Relaxed structures from a DFT study of Zn at the Σ9 (114)[1-10] symmetric tilt grain boundary in fcc Cu

They can include metastable forms and reference structures, such as a clean host or a free molecule. Learned potentials proposed many of the starting structures, and made any amorphous part.

A periodic cell (Cu215Zn), relaxed in r2SCAN with the first 32 atoms held:
216
Lattice="10.1135 0 0 5.0567 10.727 0 0 0 22.9923" pbc="T T T"
Cu 5.689 7.987 0.037
Cu 8.217 7.987 0.037
Cu 10.745 7.987 0.037
Cu 13.273 7.987 0.037
Cu 3.16 4.641 0.603
Cu 5.689 4.641 0.603
Cu 8.217 4.641 0.603
Cu 10.745 4.641 0.603
Cu 0.632 0.581 1.017
Cu 3.16 0.581 1.017
Cu 5.689 0.581 1.017
Cu 8.217 0.581 1.017
Cu 4.425 6.601 1.585
Cu 6.953 6.601 1.585
Cu 9.481 6.601 1.585
Cu 12.009 6.601 1.585
Cu 0.632 1.237 21.408
Cu 3.16 1.237 21.408
Cu 5.689 1.237 21.408
Cu 8.217 1.237 21.408
Cu 4.425 5.945 21.976
Cu 6.953 5.945 21.976
Cu 9.481 5.945 21.976
Cu 12.009 5.945 21.976
Cu 6.953 10.004 22.389
Cu 9.481 10.004 22.389
Cu 12.009 10.004 22.389
Cu 14.538 10.004 22.389
Cu 1.896 2.623 22.955
Cu 4.425 2.623 22.955
Cu 6.953 2.623 22.955
Cu 9.481 2.623 22.955
Cu 4.425 9.21 2.013
Cu 6.954 9.21 2.012
Cu 9.482 9.21 2.013
Cu 12.01 9.21 2.014
Cu 3.162 2.746 2.144
Cu 5.691 2.746 2.145
Cu 8.219 2.746 2.145
Cu 10.747 2.746 2.144
Cu 3.161 5.034 3.025
Cu 5.691 5.034 3.025
Cu 8.218 5.034 3.025
Cu 10.746 5.034 3.025
Cu 1.897 0.834 3.159
Cu 4.426 0.835 3.159
Cu 6.954 0.834 3.16
Cu 9.482 0.835 3.159
Cu 5.689 7.466 3.575
Cu 8.217 7.467 3.575
Cu 10.745 7.466 3.575
Cu 13.274 7.466 3.575
Cu 1.898 3.26 4.221
Cu 4.426 3.261 4.223
Cu 6.955 3.262 4.223
Cu 9.482 3.261 4.223
Cu 5.692 9.76 4.303
Cu 8.219 9.76 4.303
Cu 10.748 9.76 4.304
Cu 13.277 9.76 4.304
Cu 4.43 5.732 5.039
Cu 6.956 5.732 5.043
Cu 9.483 5.732 5.04
Cu 12.013 5.731 5.041
Cu 3.163 1.408 5.247
Cu 5.692 1.409 5.248
Cu 8.22 1.409 5.248
Cu 10.749 1.408 5.247
Cu 4.431 8.044 5.743
Cu 6.957 8.043 5.744
Cu 9.483 8.044 5.743
Cu 12.014 8.045 5.742
Cu 3.165 3.951 6.246
Cu 5.693 3.954 6.248
Cu 8.222 3.954 6.248
Cu 10.75 3.952 6.246
Cu 6.957 10.353 6.448
Cu 9.484 10.356 6.448
Cu 12.014 10.357 6.45
Cu 14.544 10.356 6.447
Cu 3.173 6.324 7.177
Cu 5.696 6.326 7.188
Cu 8.221 6.327 7.188
Cu 10.745 6.325 7.177
Cu 1.902 2.096 7.272
Cu 4.431 2.099 7.273
Cu 6.959 2.103 7.273
Cu 9.488 2.099 7.272
Cu 5.699 8.618 7.915
Cu 8.223 8.619 7.915
Cu 10.746 8.628 7.907
Cu 13.289 8.627 7.907
Cu 4.433 4.522 8.339
Cu 6.96 4.526 8.34
Cu 9.488 4.524 8.339
Cu 12.017 4.511 8.335
Cu 0.639 0.321 8.467
Cu 3.166 0.322 8.467
Cu 5.695 0.328 8.468
Cu 8.224 0.327 8.468
Cu 3.167 2.604 9.353
Cu 5.695 2.612 9.354
Cu 8.222 2.612 9.354
Cu 10.75 2.604 9.353
Cu 4.45 6.873 9.487
Cu 6.961 6.875 9.487
Cu 9.471 6.875 9.487
Zn 12.018 6.877 9.486
Cu 6.961 9.481 9.911
Cu 9.488 9.484 9.911
Cu 12.017 9.495 9.914
Cu 14.547 9.483 9.911
Cu 3.175 4.758 10.493
Cu 5.7 4.772 10.486
Cu 8.224 4.773 10.486
Cu 10.749 4.759 10.492
Cu 0.639 0.711 10.894
Cu 3.165 0.711 10.894
Cu 5.693 0.714 10.894
Cu 8.225 0.714 10.894
Cu 1.902 2.725 11.539
Cu 4.431 2.724 11.541
Cu 6.959 2.728 11.538
Cu 9.487 2.725 11.54
Cu 5.698 8.107 11.47
Cu 8.223 8.108 11.469
Cu 10.748 8.119 11.482
Cu 13.286 8.119 11.482
Cu 4.434 6.087 12.1
Cu 6.962 6.086 12.099
Cu 9.49 6.087 12.1
Cu 12.019 6.085 12.107
Cu 6.958 10.145 12.521
Cu 9.485 10.148 12.522
Cu 14.544 10.148 12.522
Cu 12.014 10.151 12.524
Cu 3.167 4.121 13.081
Cu 5.695 4.123 13.079
Cu 8.223 4.123 13.079
Cu 10.752 4.122 13.081
Cu 3.165 1.513 13.516
Cu 5.694 1.514 13.517
Cu 8.222 1.514 13.517
Cu 10.751 1.513 13.517
Cu 6.96 7.979 13.649
Cu 4.434 7.979 13.651
Cu 9.486 7.979 13.652
Cu 12.017 7.981 13.653
Cu 4.431 5.689 14.524
Cu 6.959 5.689 14.522
Cu 9.488 5.689 14.524
Cu 12.016 5.689 14.527
Cu 5.694 9.891 14.662
Cu 8.222 9.891 14.662
Cu 10.75 9.892 14.662
Cu 13.28 9.892 14.662
Cu 1.903 3.258 15.076
Cu 4.431 3.258 15.075
Cu 6.959 3.258 15.075
Cu 9.487 3.258 15.075
Cu 5.695 7.462 15.726
Cu 8.222 7.462 15.726
Cu 10.75 7.462 15.727
Cu 13.28 7.462 15.727
Cu 1.9 0.965 15.807
Cu 4.428 0.965 15.807
Cu 6.956 0.965 15.806
Cu 9.485 0.965 15.807
Cu 3.166 4.99 16.542
Cu 5.694 4.991 16.541
Cu 8.222 4.991 16.541
Cu 10.75 4.99 16.542
Cu 4.428 9.317 16.748
Cu 6.956 9.317 16.748
Cu 9.484 9.317 16.748
Cu 12.012 9.317 16.747
Cu 3.164 2.681 17.247
Cu 5.692 2.681 17.246
Cu 8.22 2.681 17.246
Cu 10.749 2.681 17.247
Cu 4.428 6.768 17.748
Cu 6.956 6.768 17.748
Cu 9.484 6.768 17.748
Cu 12.012 6.768 17.748
Cu 0.632 0.37 17.951
Cu 3.161 0.37 17.951
Cu 5.689 0.37 17.95
Cu 8.217 0.37 17.95
Cu 4.427 4.396 18.687
Cu 6.955 4.396 18.688
Cu 9.483 4.396 18.688
Cu 12.012 4.396 18.688
Cu 5.688 8.622 18.77
Cu 8.217 8.622 18.77
Cu 10.745 8.622 18.77
Cu 13.273 8.622 18.77
Cu 1.896 2.103 19.417
Cu 4.425 2.103 19.417
Cu 6.953 2.103 19.417
Cu 9.482 2.103 19.417
Cu 3.161 6.196 19.835
Cu 5.689 6.196 19.835
Cu 8.217 6.196 19.835
Cu 10.746 6.196 19.835
Cu 6.952 10.397 19.966
Cu 9.48 10.397 19.966
Cu 12.008 10.397 19.966
Cu 14.537 10.397 19.966
Cu 4.423 8.109 20.848
Cu 6.951 8.109 20.848
Cu 9.48 8.109 20.848
Cu 12.008 8.109 20.847
Cu 3.162 3.847 20.98
Cu 5.69 3.847 20.98
Cu 8.219 3.847 20.98
Cu 10.747 3.847 20.98

A periodic cell (Cu215Zn), relaxed in r2SCAN with the first 32 atoms held:
216
Lattice="10.1135 0 0 5.0567 10.727 0 0 0 22.9923" pbc="T T T"
Cu 5.689 7.987 0.037
Cu 8.217 7.987 0.037
Cu 10.745 7.987 0.037
Cu 13.273 7.987 0.037
Cu 3.16 4.641 0.603
Cu 5.689 4.641 0.603
Cu 8.217 4.641 0.603
Cu 10.745 4.641 0.603
Cu 0.632 0.581 1.017
Cu 3.16 0.581 1.017
Cu 5.689 0.581 1.017
Cu 8.217 0.581 1.017
Cu 4.425 6.601 1.585
Cu 6.953 6.601 1.585
Cu 9.481 6.601 1.585
Cu 12.009 6.601 1.585
Cu 0.632 1.237 21.408
Cu 3.16 1.237 21.408
Cu 5.689 1.237 21.408
Cu 8.217 1.237 21.408
Cu 4.425 5.945 21.976
Cu 6.953 5.945 21.976
Cu 9.481 5.945 21.976
Cu 12.009 5.945 21.976
Cu 6.953 10.004 22.389
Cu 9.481 10.004 22.389
Cu 12.009 10.004 22.389
Cu 14.538 10.004 22.389
Cu 1.896 2.623 22.955
Cu 4.425 2.623 22.955
Cu 6.953 2.623 22.955
Cu 9.481 2.623 22.955
Cu 4.425 9.21 2.013
Cu 6.953 9.21 2.013
Cu 9.482 9.21 2.013
Cu 12.01 9.21 2.014
Cu 3.162 2.746 2.144
Cu 5.691 2.745 2.144
Cu 8.219 2.745 2.144
Cu 10.747 2.746 2.144
Cu 3.162 5.034 3.026
Cu 5.69 5.034 3.025
Cu 8.219 5.034 3.026
Cu 10.747 5.034 3.026
Cu 1.897 0.834 3.158
Cu 4.426 0.834 3.159
Cu 6.954 0.834 3.159
Cu 9.482 0.834 3.159
Cu 5.689 7.466 3.575
Cu 8.217 7.466 3.576
Cu 10.746 7.466 3.577
Cu 13.274 7.466 3.576
Cu 1.898 3.26 4.221
Cu 4.427 3.26 4.221
Cu 6.955 3.26 4.221
Cu 9.483 3.26 4.221
Cu 5.691 9.759 4.303
Cu 8.22 9.76 4.303
Cu 10.748 9.759 4.304
Cu 13.277 9.759 4.303
Cu 4.429 5.733 5.042
Cu 6.956 5.733 5.042
Cu 9.485 5.732 5.044
Cu 12.014 5.732 5.044
Cu 3.164 1.407 5.247
Cu 5.692 1.408 5.247
Cu 8.22 1.407 5.247
Cu 10.749 1.407 5.246
Cu 4.429 8.044 5.744
Cu 6.957 8.044 5.744
Cu 9.485 8.044 5.745
Cu 12.015 8.044 5.745
Cu 3.167 3.952 6.242
Cu 5.693 3.952 6.244
Cu 8.22 3.952 6.243
Cu 10.75 3.951 6.244
Cu 6.958 10.354 6.448
Cu 9.486 10.355 6.449
Cu 12.014 10.355 6.449
Cu 14.543 10.354 6.447
Cu 3.169 6.328 7.186
Cu 5.695 6.326 7.186
Cu 8.22 6.329 7.186
Cu 10.752 6.329 7.186
Cu 1.903 2.098 7.271
Cu 4.431 2.1 7.272
Cu 6.959 2.1 7.272
Cu 9.487 2.098 7.27
Cu 5.697 8.617 7.915
Cu 8.224 8.623 7.913
Cu 10.754 8.623 7.913
Cu 13.284 8.622 7.912
Cu 4.434 4.524 8.334
Cu 6.957 4.525 8.334
Cu 9.481 4.524 8.325
Cu 12.024 4.523 8.326
Cu 0.639 0.32 8.464
Cu 3.167 0.324 8.467
Cu 5.696 0.327 8.468
Cu 8.224 0.324 8.466
Cu 3.168 2.608 9.354
Cu 5.695 2.612 9.353
Cu 8.222 2.61 9.353
Cu 10.751 2.602 9.351
Cu 4.436 6.875 9.483
Cu 6.958 6.877 9.483
Cu 9.479 6.895 9.474
Cu 12.028 6.895 9.475
Cu 6.962 9.481 9.907
Cu 9.491 9.483 9.909
Cu 12.017 9.483 9.909
Cu 14.546 9.481 9.907
Cu 3.183 4.776 10.482
Cu 5.698 4.774 10.482
Cu 8.212 4.777 10.481
Zn 10.754 4.787 10.479
Cu 0.638 0.705 10.89
Cu 3.17 0.708 10.89
Cu 5.695 0.712 10.892
Cu 8.22 0.709 10.89
Cu 4.432 2.726 11.539
Cu 6.958 2.727 11.539
Cu 9.483 2.71 11.55
Cu 5.696 8.11 11.466
Cu 8.223 8.109 11.466
Cu 10.753 8.106 11.466
Cu 13.283 8.109 11.466
Cu 1.907 2.709 11.55
Cu 4.438 6.088 12.099
Cu 6.957 6.088 12.099
Cu 9.479 6.091 12.109
Cu 12.03 6.091 12.109
Cu 6.958 10.146 12.52
Cu 9.486 10.147 12.519
Cu 12.014 10.146 12.519
Cu 14.542 10.146 12.519
Cu 3.168 4.121 13.082
Cu 5.695 4.123 13.079
Cu 8.222 4.122 13.082
Cu 10.752 4.118 13.09
Cu 3.168 1.511 13.52
Cu 5.694 1.514 13.516
Cu 8.22 1.512 13.52
Cu 10.751 1.509 13.521
Cu 4.431 7.979 13.647
Cu 6.961 7.979 13.646
Cu 9.49 7.982 13.649
Cu 12.016 7.982 13.649
Cu 4.431 5.69 14.524
Cu 6.959 5.69 14.524
Cu 9.488 5.69 14.528
Cu 12.016 5.69 14.528
Cu 5.694 9.89 14.66
Cu 8.222 9.892 14.661
Cu 10.751 9.895 14.661
Cu 13.279 9.892 14.661
Cu 1.904 3.257 15.078
Cu 4.432 3.259 15.076
Cu 6.958 3.258 15.076
Cu 9.486 3.257 15.077
Cu 5.695 7.464 15.724
Cu 8.222 7.464 15.724
Cu 10.751 7.465 15.726
Cu 13.28 7.464 15.725
Cu 1.9 0.964 15.808
Cu 4.428 0.966 15.808
Cu 6.957 0.966 15.808
Cu 9.486 0.964 15.808
Cu 3.166 4.991 16.542
Cu 5.694 4.992 16.541
Cu 8.221 4.991 16.542
Cu 10.751 4.99 16.543
Cu 4.428 9.317 16.748
Cu 6.956 9.317 16.748
Cu 9.484 9.318 16.747
Cu 12.013 9.318 16.747
Cu 3.164 2.681 17.247
Cu 5.692 2.682 17.248
Cu 8.22 2.681 17.247
Cu 10.749 2.68 17.247
Cu 4.428 6.769 17.747
Cu 6.956 6.769 17.747
Cu 9.484 6.769 17.747
Cu 12.013 6.769 17.747
Cu 0.633 0.369 17.952
Cu 3.161 0.37 17.951
Cu 5.69 0.37 17.951
Cu 8.218 0.37 17.951
Cu 4.427 4.397 18.688
Cu 6.955 4.397 18.688
Cu 9.483 4.396 18.688
Cu 12.012 4.396 18.688
Cu 5.689 8.623 18.77
Cu 8.217 8.623 18.77
Cu 10.745 8.623 18.77
Cu 13.274 8.623 18.77
Cu 1.896 2.103 19.417
Cu 4.425 2.103 19.417
Cu 6.953 2.103 19.417
Cu 9.481 2.103 19.417
Cu 3.161 6.196 19.835
Cu 5.689 6.197 19.835
Cu 8.218 6.196 19.835
Cu 10.746 6.196 19.835
Cu 6.952 10.397 19.967
Cu 9.481 10.397 19.966
Cu 12.009 10.397 19.966
Cu 14.537 10.397 19.967
Cu 4.423 8.109 20.848
Cu 6.952 8.109 20.847
Cu 9.48 8.109 20.847
Cu 12.008 8.109 20.847
Cu 3.161 3.848 20.98
Cu 5.69 3.848 20.98
Cu 8.218 3.847 20.98
Cu 10.746 3.847 20.98

A periodic cell (Cu215Zn), relaxed in r2SCAN with the first 32 atoms held:
216
Lattice="10.1135 0 0 5.0567 10.727 0 0 0 22.9923" pbc="T T T"
Cu 5.689 7.987 0.037
Cu 8.217 7.987 0.037
Cu 10.745 7.987 0.037
Cu 13.273 7.987 0.037
Cu 3.16 4.641 0.603
Cu 5.689 4.641 0.603
Cu 8.217 4.641 0.603
Cu 10.745 4.641 0.603
Cu 0.632 0.581 1.017
Cu 3.16 0.581 1.017
Cu 5.689 0.581 1.017
Cu 8.217 0.581 1.017
Cu 4.425 6.601 1.585
Cu 6.953 6.601 1.585
Cu 9.481 6.601 1.585
Cu 12.009 6.601 1.585
Cu 0.632 1.237 21.408
Cu 3.16 1.237 21.408
Cu 5.689 1.237 21.408
Cu 8.217 1.237 21.408
Cu 4.425 5.945 21.976
Cu 6.953 5.945 21.976
Cu 9.481 5.945 21.976
Cu 12.009 5.945 21.976
Cu 6.953 10.004 22.389
Cu 9.481 10.004 22.389
Cu 12.009 10.004 22.389
Cu 14.538 10.004 22.389
Cu 1.896 2.623 22.955
Cu 4.425 2.623 22.955
Cu 6.953 2.623 22.955
Cu 9.481 2.623 22.955
Cu 4.425 9.21 2.012
Cu 6.953 9.211 2.013
Cu 9.482 9.211 2.013
Cu 12.01 9.21 2.013
Cu 3.163 2.747 2.145
Cu 5.691 2.747 2.146
Cu 8.219 2.747 2.145
Cu 10.747 2.746 2.144
Cu 3.162 5.034 3.026
Cu 5.69 5.035 3.027
Cu 8.218 5.034 3.026
Cu 10.747 5.033 3.024
Cu 1.897 0.835 3.159
Cu 4.425 0.836 3.16
Cu 6.954 0.836 3.16
Cu 9.483 0.835 3.158
Cu 5.689 7.467 3.577
Cu 8.216 7.467 3.574
Cu 10.745 7.465 3.575
Cu 13.275 7.467 3.574
Cu 1.898 3.262 4.221
Cu 4.426 3.264 4.224
Cu 6.955 3.263 4.224
Cu 9.483 3.262 4.221
Cu 5.691 9.761 4.304
Cu 8.218 9.761 4.304
Cu 10.748 9.761 4.303
Cu 13.278 9.761 4.304
Cu 4.428 5.734 5.045
Cu 6.957 5.735 5.045
Cu 9.485 5.73 5.041
Cu 12.014 5.729 5.041
Cu 3.162 1.412 5.247
Cu 5.692 1.411 5.248
Cu 8.222 1.411 5.246
Cu 10.749 1.408 5.247
Cu 4.431 8.045 5.747
Cu 6.955 8.046 5.747
Cu 9.479 8.043 5.738
Cu 12.02 8.042 5.737
Cu 10.75 3.946 6.246
Cu 3.164 3.952 6.248
Cu 5.694 3.956 6.249
Cu 8.223 3.953 6.248
Cu 9.479 10.363 6.446
Cu 12.02 10.362 6.446
Cu 6.956 10.356 6.452
Cu 14.544 10.355 6.452
Cu 3.167 6.325 7.19
Cu 5.695 6.33 7.191
Cu 8.223 6.327 7.191
Cu 10.752 6.309 7.182
Cu 1.903 2.096 7.274
Cu 4.431 2.101 7.274
Cu 6.959 2.101 7.273
Cu 9.487 2.096 7.274
Cu 5.697 8.621 7.923
Cu 8.209 8.621 7.924
Zn 10.753 8.608 7.934
Cu 13.298 8.619 7.924
Cu 4.431 4.527 8.338
Cu 6.96 4.527 8.338
Cu 9.488 4.519 8.338
Cu 12.017 4.518 8.338
Cu 0.639 0.322 8.474
Cu 3.165 0.325 8.475
Cu 5.695 0.334 8.477
Cu 8.225 0.324 8.474
Cu 3.168 2.611 9.353
Cu 5.694 2.618 9.354
Cu 8.221 2.611 9.353
Cu 10.751 2.607 9.353
Cu 4.435 6.875 9.488
Cu 6.959 6.875 9.488
Cu 9.482 6.859 9.501
Cu 12.026 6.858 9.5
Cu 6.959 9.485 9.922
Cu 9.481 9.493 9.933
Cu 12.025 9.492 9.933
Cu 14.548 9.484 9.922
Cu 3.171 4.773 10.483
Cu 5.697 4.78 10.481
Cu 8.223 4.774 10.483
Cu 10.754 4.773 10.481
Cu 0.638 0.718 10.9
Cu 3.164 0.722 10.901
Cu 5.695 0.724 10.903
Cu 8.225 0.721 10.901
Cu 1.902 2.737 11.535
Cu 4.431 2.738 11.537
Cu 6.959 2.738 11.537
Cu 9.488 2.737 11.536
Cu 5.696 8.095 11.469
Cu 8.222 8.093 11.468
Cu 10.753 8.095 11.467
Cu 13.284 8.093 11.467
Cu 4.433 6.077 12.104
Cu 6.961 6.077 12.104
Cu 9.49 6.077 12.103
Cu 12.018 6.076 12.103
Cu 6.957 10.138 12.517
Cu 9.486 10.139 12.518
Cu 12.014 10.139 12.518
Cu 14.542 10.138 12.517
Cu 3.166 4.119 13.086
Cu 5.695 4.119 13.086
Cu 8.224 4.119 13.086
Cu 10.752 4.119 13.086
Cu 3.166 1.51 13.512
Cu 5.694 1.51 13.514
Cu 8.222 1.51 13.512
Cu 10.75 1.51 13.513
Cu 4.432 7.974 13.648
Cu 6.96 7.974 13.648
Cu 9.488 7.974 13.647
Cu 12.017 7.974 13.647
Cu 4.431 5.687 14.527
Cu 6.96 5.687 14.528
Cu 9.489 5.687 14.527
Cu 12.016 5.687 14.527
Cu 5.694 9.888 14.658
Cu 8.222 9.888 14.659
Cu 10.75 9.887 14.659
Cu 13.279 9.888 14.659
Cu 1.903 3.255 15.077
Cu 4.431 3.255 15.078
Cu 6.96 3.255 15.078
Cu 9.488 3.255 15.077
Cu 5.695 7.461 15.725
Cu 8.223 7.461 15.725
Cu 10.751 7.462 15.724
Cu 13.28 7.461 15.725
Cu 1.9 0.962 15.805
Cu 4.428 0.961 15.805
Cu 6.956 0.961 15.805
Cu 9.484 0.962 15.805
Cu 3.166 4.989 16.544
Cu 5.694 4.989 16.544
Cu 8.223 4.989 16.544
Cu 10.751 4.989 16.543
Cu 4.427 9.316 16.747
Cu 6.956 9.316 16.747
Cu 9.484 9.316 16.747
Cu 12.012 9.316 16.747
Cu 3.163 2.678 17.247
Cu 5.692 2.678 17.247
Cu 8.22 2.678 17.247
Cu 10.749 2.678 17.246
Cu 4.428 6.768 17.747
Cu 6.956 6.768 17.747
Cu 9.485 6.768 17.747
Cu 12.012 6.768 17.747
Cu 0.632 0.368 17.95
Cu 3.161 0.368 17.95
Cu 5.689 0.368 17.95
Cu 8.217 0.368 17.95
Cu 4.427 4.395 18.688
Cu 6.956 4.395 18.688
Cu 9.484 4.395 18.688
Cu 12.012 4.395 18.688
Cu 5.689 8.622 18.769
Cu 8.217 8.622 18.77
Cu 10.745 8.622 18.77
Cu 13.274 8.622 18.77
Cu 1.896 2.102 19.416
Cu 4.425 2.102 19.417
Cu 6.953 2.102 19.417
Cu 9.481 2.102 19.416
Cu 3.161 6.196 19.835
Cu 5.689 6.196 19.835
Cu 8.218 6.196 19.835
Cu 10.746 6.196 19.835
Cu 6.952 10.396 19.966
Cu 9.48 10.396 19.966
Cu 12.008 10.396 19.966
Cu 14.537 10.396 19.966
Cu 4.423 8.109 20.847
Cu 6.952 8.109 20.847
Cu 9.48 8.109 20.847
Cu 12.008 8.109 20.847
Cu 3.161 3.847 20.98
Cu 5.69 3.847 20.98
Cu 8.219 3.847 20.98
Cu 10.747 3.847 20.98

A periodic cell (Cu215Zn), relaxed in r2SCAN with the first 32 atoms held:
216
Lattice="10.1135 0 0 5.0567 10.727 0 0 0 22.9923" pbc="T T T"
Cu 5.689 7.987 0.037
Cu 8.217 7.987 0.037
Cu 10.745 7.987 0.037
Cu 13.273 7.987 0.037
Cu 3.16 4.641 0.603
Cu 5.689 4.641 0.603
Cu 8.217 4.641 0.603
Cu 10.745 4.641 0.603
Cu 0.632 0.581 1.017
Cu 3.16 0.581 1.017
Cu 5.689 0.581 1.017
Cu 8.217 0.581 1.017
Cu 4.425 6.601 1.585
Cu 6.953 6.601 1.585
Cu 9.481 6.601 1.585
Cu 12.009 6.601 1.585
Cu 0.632 1.237 21.408
Cu 3.16 1.237 21.408
Cu 5.689 1.237 21.408
Cu 8.217 1.237 21.408
Cu 4.425 5.945 21.976
Cu 6.953 5.945 21.976
Cu 9.481 5.945 21.976
Cu 12.009 5.945 21.976
Cu 6.953 10.004 22.389
Cu 9.481 10.004 22.389
Cu 12.009 10.004 22.389
Cu 14.538 10.004 22.389
Cu 1.896 2.623 22.955
Cu 4.425 2.623 22.955
Cu 6.953 2.623 22.955
Cu 9.481 2.623 22.955
Cu 4.425 9.21 2.013
Cu 6.953 9.21 2.013
Cu 9.482 9.21 2.013
Cu 12.01 9.21 2.013
Cu 3.162 2.746 2.145
Cu 5.691 2.746 2.145
Cu 8.22 2.746 2.145
Cu 10.747 2.746 2.145
Cu 3.161 5.034 3.026
Cu 5.69 5.034 3.025
Cu 8.219 5.034 3.026
Cu 10.747 5.034 3.026
Cu 1.897 0.834 3.158
Cu 4.426 0.834 3.158
Cu 6.954 0.834 3.158
Cu 9.483 0.834 3.158
Cu 5.689 7.466 3.575
Cu 8.217 7.466 3.576
Cu 10.745 7.467 3.576
Cu 13.274 7.466 3.576
Cu 1.898 3.261 4.224
Cu 4.426 3.261 4.222
Cu 6.955 3.261 4.222
Cu 9.484 3.261 4.224
Cu 5.691 9.759 4.304
Cu 8.221 9.76 4.303
Cu 10.748 9.76 4.304
Cu 13.275 9.76 4.303
Cu 4.428 5.734 5.041
Cu 6.956 5.734 5.041
Cu 9.485 5.735 5.043
Cu 12.014 5.734 5.043
Cu 3.165 1.407 5.245
Cu 5.692 1.408 5.244
Cu 8.22 1.407 5.245
Cu 10.749 1.405 5.246
Cu 4.429 8.044 5.744
Cu 6.957 8.045 5.745
Cu 9.486 8.047 5.746
Cu 12.014 8.046 5.745
Cu 3.166 3.955 6.245
Cu 5.693 3.954 6.244
Cu 8.221 3.956 6.246
Cu 10.75 3.956 6.247
Cu 6.961 10.354 6.447
Cu 14.54 10.354 6.447
Cu 9.488 10.357 6.451
Cu 12.013 10.357 6.451
Cu 3.168 6.332 7.186
Cu 5.695 6.329 7.184
Cu 8.221 6.333 7.186
Cu 10.751 6.333 7.186
Cu 1.904 2.101 7.266
Cu 4.432 2.1 7.269
Cu 6.958 2.1 7.269
Cu 9.486 2.101 7.266
Cu 5.697 8.62 7.914
Cu 8.227 8.625 7.915
Cu 10.754 8.625 7.918
Cu 13.28 8.625 7.915
Cu 4.433 4.529 8.331
Cu 6.958 4.529 8.331
Cu 9.486 4.534 8.331
Cu 12.018 4.534 8.331
Cu 0.639 0.323 8.455
Cu 3.168 0.327 8.47
Cu 5.695 0.328 8.473
Cu 8.223 0.328 8.47
Cu 3.169 2.619 9.345
Cu 5.695 2.617 9.348
Cu 8.221 2.62 9.344
Cu 10.751 2.627 9.338
Cu 4.433 6.879 9.477
Cu 6.961 6.879 9.477
Cu 9.489 6.883 9.477
Cu 12.018 6.883 9.477
Cu 6.967 9.476 9.909
Cu 9.491 9.485 9.916
Cu 12.016 9.486 9.916
Cu 14.54 9.476 9.908
Cu 3.17 4.789 10.471
Cu 5.697 4.787 10.472
Cu 8.225 4.79 10.471
Cu 10.754 4.794 10.471
Zn 0.637 0.726 10.902
Cu 3.183 0.725 10.899
Cu 5.694 0.726 10.898
Cu 8.205 0.726 10.899
Cu 1.91 2.763 11.525
Cu 4.433 2.75 11.53
Cu 6.956 2.751 11.53
Cu 9.48 2.764 11.525
Cu 5.696 8.088 11.46
Cu 8.227 8.089 11.46
Cu 10.753 8.087 11.459
Cu 13.28 8.089 11.46
Cu 4.433 6.074 12.103
Cu 6.962 6.074 12.103
Cu 9.489 6.074 12.105
Cu 12.019 6.074 12.105
Cu 6.969 10.129 12.519
Cu 9.49 10.134 12.513
Cu 12.009 10.134 12.513
Cu 14.53 10.129 12.519
Cu 3.169 4.12 13.091
Cu 5.695 4.121 13.088
Cu 8.221 4.121 13.09
Cu 10.752 4.122 13.09
Cu 3.166 1.512 13.509
Cu 5.694 1.511 13.509
Cu 8.221 1.512 13.508
Cu 10.75 1.516 13.527
Cu 4.433 7.97 13.645
Cu 6.96 7.97 13.645
Cu 9.489 7.973 13.644
Cu 12.017 7.973 13.644
Cu 4.432 5.687 14.53
Cu 6.959 5.687 14.53
Cu 9.487 5.688 14.529
Cu 12.017 5.689 14.529
Cu 5.694 9.886 14.657
Cu 8.224 9.887 14.659
Cu 10.75 9.888 14.657
Cu 13.277 9.887 14.659
Cu 1.903 3.255 15.079
Cu 4.432 3.254 15.079
Cu 6.958 3.254 15.079
Cu 9.487 3.255 15.078
Cu 5.695 7.463 15.725
Cu 8.223 7.464 15.724
Cu 10.751 7.463 15.723
Cu 13.28 7.463 15.724
Cu 1.901 0.961 15.805
Cu 4.429 0.962 15.805
Cu 6.956 0.962 15.805
Cu 9.484 0.961 15.805
Cu 3.166 4.989 16.544
Cu 5.694 4.989 16.546
Cu 8.222 4.989 16.544
Cu 10.751 4.989 16.544
Cu 4.427 9.316 16.747
Cu 6.956 9.316 16.747
Cu 9.485 9.317 16.748
Cu 12.012 9.317 16.747
Cu 3.164 2.678 17.247
Cu 5.692 2.679 17.248
Cu 8.22 2.678 17.247
Cu 10.748 2.678 17.247
Cu 4.427 6.768 17.747
Cu 6.956 6.768 17.747
Cu 9.484 6.769 17.746
Cu 12.013 6.768 17.746
Cu 0.632 0.368 17.95
Cu 3.161 0.368 17.95
Cu 5.689 0.369 17.951
Cu 8.218 0.368 17.95
Cu 4.426 4.395 18.689
Cu 6.955 4.395 18.689
Cu 9.484 4.395 18.689
Cu 12.012 4.395 18.688
Cu 5.689 8.622 18.769
Cu 8.217 8.622 18.77
Cu 10.746 8.622 18.77
Cu 13.274 8.622 18.77
Cu 1.896 2.102 19.417
Cu 4.424 2.102 19.417
Cu 6.953 2.102 19.417
Cu 9.481 2.102 19.417
Cu 3.161 6.196 19.835
Cu 5.689 6.196 19.835
Cu 8.218 6.196 19.835
Cu 10.746 6.196 19.834
Cu 6.951 10.397 19.966
Cu 9.48 10.396 19.966
Cu 12.009 10.396 19.966
Cu 14.537 10.397 19.966
Cu 4.424 8.109 20.847
Cu 6.952 8.109 20.847
Cu 9.48 8.109 20.848
Cu 12.009 8.109 20.848
Cu 3.161 3.847 20.98
Cu 5.69 3.847 20.98
Cu 8.218 3.847 20.98
Cu 10.746 3.847 20.98
